FeO$_{5}$PdSb (P$\bar{1}$, triclinic) was studied in r²SCAN+U+rVV10, where its density ρ equals 6.31 g/cm3 and its decomposition energy (negative if stable) equals 115 meV/atom. The (11-20) surface of Ta2Co3Ni (R-3m) was studied in DFT-r2SCAN, where its surface formation energy equals 2.77 J/m2. NiSe$_{6}$SnY$_{2}$ (Pnma, orthorhombic) was studied in DFT-r2SCAN, where its density ρ equals 5.84 g/cm3, its decomposition energy (negative if stable) equals 67 meV/atom, its cohesive energy E$_{c}$ equals 4.37 eV/atom and its total DOS at the Fermi energy equals 0.24 per eV per atom. Zr2Fe17 (P63/mmc) was studied in DFT-r2SCAN, where its V/N equals 13.2 Å³/atom.